r2SCAN predicts that Ta on the Co site at the Σ11 (113)[1-10] symmetric tilt grain boundary in fluorite CoSi₂ (one solute atom per 0.94 nm²) (remark: not checked against measurements) has a segregation energy from its most stable form, off the lattice sites beside an empty Co site, in bulk CoSi2 (negative if bound) (most stable site) of -1.59 eV.
r2SCAN predicts that Si-terminated CoSi₂(111)/Si-terminated 3C-SiC(111) coincidence interface with Ti on the Co site (one solute atom per 1.10 nm², matched at 9:13 surface cells, rotated by 13.9°, SiC strained by 1.5% and 1.5%) (remark: not checked against measurements; an idealized interface, with no sites tried inside the SiC; may depend strongly on the coverage; the solute relaxes over 1 Å off that site) has a segregation energy from its most stable form, off the lattice sites beside an empty Co site, in bulk CoSi2 (negative if bound) (most stable site) of -0.55 eV.
r2SCAN gives substitutional Mg on the Co site at the coincidence-site interface of Si-terminated CoSi₂(111) and Ta-terminated WC-structured TaN(0001) (substituting for Co 1.4 Å from the interface plane, one solute atom per 0.86 nm², matched at 7:12 surface cells, rotated by 10.9°, TaN strained by -2.2% and -2.2%) (remark: not checked against measurements; an idealized interface, with no sites tried inside the TaN) a segregation energy from its most stable form, off the lattice sites beside an empty Co site, in bulk CoSi2 (negative if bound) of -0.91 eV.